First-principles data

formula	symmetry	functional	remark	result
Al<sub>2</sub>SrBa<sub>2</sub>O<sub>6</sub>	C2/m	DFT (r2SCAN)	doubtful	hole eff. mass (directional harmonic avg.) 2.786 m₀
Al2CO	P-4m2	DFT (PBEsol)	-	hole eff. mass (directional harmonic avg.) 0.690 m₀; G<sub>Hill</sub> 92.19 GPa; Hill Young's modulus E<sub>H</sub> 230.9 GPa; elastic stiffness constant C<sub>11</sub> 325.7 GPa; elastic stiffness constant C<sub>12</sub> 80.67 GPa